compound; system; method; remark; thermodynamic transition level ε(0/-1) relative to the 4H-SiC valence band maximum [eV]
H interstitial near the nitrided SiO₂–4H-SiC(112̄0) interface; 1.4 Å into the amorphous SiO2 from interface 1, bonded to 1 N at charge +1, bonded to 1 Si at charge -1; r2SCAN; "one site in one model; a metastable level in HSE06; the H stays a proton, with its electrons on the stack's own atoms; the same calculation in HSE06 missed its lab check"; 1.35